DFT results

According to HSE06-D3(BJ)//r²SCAN+rVV10, the reaction O-H* + Hf(NEtMe)4 → O-Hf(NEtMe)3* + HNEtMe (with further changes of bonds; Hf(NEtMe)4 = tetrakis(ethylmethylamido)hafnium) on a-SiO2 (4.1 OH/nm²) (simulation cell cross-section 1.45 nm²) (remark: not checked against measurements; one patch of a glass that a learned potential made; other bonds change too; the slab has a lower form) has an E(adsorbed products) − E(separated reactants) of -3.51 eV, a ΔE, separated reactants → separated products of -2.17 eV and a reaction energy for desorption of the gaseous product of 1.35 eV.
According to optB88-vdW//r²SCAN+rVV10, the reaction HfCp(NMe2)3 → C11H22HfN3* + H* (by C-H scission; HfCp(NMe2)3 = (cyclopentadienyl)tris(dimethylamido)hafnium) at a full inhibitor layer of iodoethane (bound by EtI → C2H4* + I* + ½ H2; 2.5 per nm²) on bare (0001) face of ruthenium (simulation cell cross-section 1.57 nm²) (remark: not checked against measurements; a product has no bond to the surface, and might desorb) has an E(adsorbed products) − E(separated reactants) of -0.33 eV.
According to optB88-vdW//rev-vdW-DF2, cyclo[CH(O)CH2CHCHCHCH]* → cyclo[CCH2CH(O)CHCHCH]* + H* on Mo(110) (remark: not checked against measurements) has a surface reaction energy ΔE, each adsorbate in its own cell of -0.35 eV.
At the rev-vdW-DF2 level, the reaction Ir(acac)* → Ir(CH3C(O)CC(CH3)O)* + H* on Ir(211) (acac: acetylacetonate) (remark: this method puts whole depositions too far uphill) shows a surface reaction energy ΔE, each adsorbate in its own cell of -0.35 eV.